{"formula": "BaAu3Si", "sg": "R3m", "case": "(11-20) surface, 16.9 Å film", "xc": "r2SCAN+SOC", "remark": "doubtful: the cells may differ in a second way, such as a distortion that only some of them made, so their differences needn't come from the stated change", "work function [eV]": 4.2}
{"formula": "AgCu9", "sg": "C2/m", "case": "(100) surface, 16.2 Å film", "xc": "r2SCAN+D4", "work function [eV]": 4.2}